At the HSE level, a F_O center in Ag1 As1 O4 Sr1 in No. 63 (site 8f at 0 0.25 0.56) shows a (-/+) thermodynamic transition level above the valence band edge of 2.01 eV and a (-/+) thermodynamic transition level below the conduction band edge of 1.12 eV.